DFT results

At the MACE-MPA-0 (machine-learned potential) level, tetragonal magnesium cadmium arsenide Mg2CdAs2 (P-4m2) shows a C44 of 23.16 GPa. At the r2SCAN+D3(BJ) level, a sheet of InGaSSe (two layers, parallel, S over Se) (remark: doubtful) shows an electron affinity (EA) of 3.85 eV. At the PBE level, tetragonal InGaAsP (P-4m2) (m/n superlattice, m = 2, n = 2) shows a V/N of 25.0 A^3/atom. According to PBEsol, orthorhombic strontium bismuth tantalum oxide Sr2BiTaO6 (Amm2) has an E_f of -2.44 eV atom⁻¹. According to r2SCAN+rVV10, trigonal HfTiNb2C2N2 (P3m1) (m/n superlattice, m = 1, n = 1) has a calculated bandgap of 0.00 eV. According to optB88-vdW, a sheet of CaCl2 has a calculated bandgap of 5.74 eV. According to GLLB-SC, monoclinic Sn4TeSeS6 (C2) (m/n superlattice, m = 1, n = 1) has an effective mass of electrons of 0.39 m_0. At the revPBE level, triclinic PtRuNi2Si2Ge2 (P1) (m/n superlattice, m = 2, n = 2) shows a mean density of states in a window of roughly ±0.4 eV centred on EF of 0.379 states/eV per atom. According to PBEsol, rhombohedral Hf2CN (R-3m) has a mean density of states in a window of roughly ±0.4 eV centred on EF of 0.234 states/eV per atom. According to PET-MAD-S 1.6+D3(BJ) (machine-learned potential), a sheet of ZrS2 (two layers, turned 180°, S over Zr) has a bilayer E_bind per unit area of 0.324 J m⁻². At the PBE level, Mg3O2S (P-3m1) (remark: doubtful) shows a hole effective mass mh* harmonically averaged over directions of 0.495 m_0. At the PBE level, orthorhombic In2Al2SbAs2P (Pmm2) (m/n superlattice, m = 1, n = 1) shows an effective mass of electrons of 0.05 m_0. According to LDA, an atomically thin sheet of vanadium telluride VTe2 has an E_f of -0.24 eV atom⁻¹. According to PBEsol, rhombohedral tantalum tungsten nitride TaWN (R-3m) (m/n superlattice, m = 4, n = 4) has a V/N of 12.6 A^3/atom. At the PET-MAD-S 1.6+D3(BJ) (machine-learned potential) level, an atomically thin sheet of indium gallium telluride InGaTe2 (180°-twisted bilayer, Te-on-Te stacking) shows a bilayer E_bind per unit area of 0.152 J m⁻². At the r2SCAN level, Ta2VN3 (P-6) (remark: doubtful: it includes the strain energy of another functional's geometry) shows an E_f of -1.26 eV atom⁻¹. At the PBEsol+D3 level, an atomically thin sheet of BiSbSe2Te (180°-twisted bilayer, Se-on-Se stacking) (remark: doubtful: it includes the strain energy of another functional's geometry) shows a bilayer E_bind per unit area of 0.213 J m⁻². According to PBE, AgCu2Sn (Pmm2) has a V/N of 16.7 A^3/atom. At the LDA level, an atomically thin sheet of tungsten sulfide WS2 (two monolayers stacked with a 180° twist, sulfur above tungsten) shows a calculated bandgap of 1.29 eV. At the PET-MAD-S 1.6 (machine-learned potential) level, monoclinic Mg3SbAs (P2/m) (m/n superlattice, m = 1, n = 1) shows a V/N of 23.7 A^3/atom. According to LDA, a sheet of MoTe2 has an electron affinity (EA) of 3.94 eV. At the SCAN level, an atomically thin sheet of gallium sulfide GaS (2L, parallel orientation, S eclipsing S) shows an electron affinity (EA) of 3.76 eV. Measurements on GaP (F-43m) find a Knoop hardness of 950 kgf/mm² (25 g load, orientation-dependent), a longitudinal speed of sound of 6.33 km/s, a transverse speed of sound of 3.75 km/s and a Debye temperature of 446 K (300 K). At the PET-OMat-S+D3(BJ) (machine-learned potential) level, 3C-GaP shows a calculated Vickers hardness (empirical relation) of 7.732 GPa, a longitudinal sound speed in the polycrystalline material of 6.024 km s⁻¹, a polycrystalline transverse sound velocity of 3.515 km s⁻¹ and a Debye characteristic temperature from elastic data of 426.4 K. According to LAK, orthorhombic KTlOSe (Pmm2) has a mean density of states in a window of roughly ±0.4 eV centred on EF of 0.170 states/eV per atom. At the r2SCAN level, rhombohedral titanium chromium nickel antimonide TiCrNi2Sb2 (R3m) shows a net magnetic moment μ of 0.67 μB per atom. According to PBEsol, trigonal intermetallic CoPd (P-3m1) (m/n superlattice, m = 2, n = 2) has a V/N of 12.7 A^3/atom. According to HSE06@PBE, HfZrSn2S4Se4 (P3m1) (1 + 1 superlattice) has a calculated bandgap of 1.32 eV. At the RPBE+D3 level, a sheet of SnTe2 (two layers, turned 180°, Te over Sn) (remark: doubtful) shows a mean density of states in a window of roughly ±0.2 eV centred on EF of 0.432 states/eV per atom. According to TPSS, Pb4S2SeTe (Pm) (remark: doubtful: it includes the strain energy of another functional's geometry) has an E_f of -0.46 eV atom⁻¹. According to SCAN, Co2NiPtCu4 (P4mm) (1 + 1 superlattice) has a net magnetic moment μ of 0.56 μB per atom. At the MACE-MPA-0 (machine-learned potential) level, tetragonal intermetallic Ti2TaNbRu4 (P4/mmm) (m/n superlattice, m = 2, n = 2) shows an E_f of -0.53 eV atom⁻¹. Measurements on KTa0.5Nb0.5O3 (alloy) find a band gap of 3.6 eV. According to HSE06@PBE, K2TaNbO6 (R3m) has a calculated bandgap of 4.07 eV.